Calculated properties

With HSE, we obtain for neutral Li on the Pb site (site 1 of 2) in LiFePb$_2$O$_6$ (lithium iron lead oxide) [R3, #146] (40-atom cell) (remark: doubtful: the cells may be in different spin or electronic states, so their differences needn't come from the stated change) a density of states within about 0.4 eV of the Fermi energy of 0.100 states/eV per atom, a near-E$_F$ spin polarization of -40.55 %, a total magnetization of the cell of 7.607 μB and a maximum local spin moment of 1.850 μB.

With TM, we obtain for neutral Mo on the S site (site 3 of 5) in Mo$_3$S$_5$Se [P3m1, #156] (36-atom cell, from the pure elements) (remark: doubtful: it includes the strain energy of another functional's geometry) a defect formation energy of 5.4 eV.

Calculations on Cl-site S in a sheet of WO$_2$Cl$_2$ (12.5% S) with GGA-PBEsol yield a calculated largest gap near E$_F$ of 0.477 eV and a calculated energy of the lowest unoccupied state relative to the highest occupied state of 0.277 eV.

With GGA-PBEsol, we obtain for a neutral Sn vacancy (site 3 of 5) in ScZr$_4$Ni$_5$Sn$_5$ intermetallic [R3m, #160] (45-atom cell, from the pure elements) a defect formation energy of 4.9 eV.